Computed values

Crystal	Symmetry	Functional	Remark	Enthalpy of mixing ΔH_mix from the Cmcm end members Hf3PAs and Zr3PAs [meV per atom]
Hf3Zr3P2As2	Cm	r²SCAN+D3(BJ)+SOC	doubtful: it includes the strain energy of another functional's geometry	1.177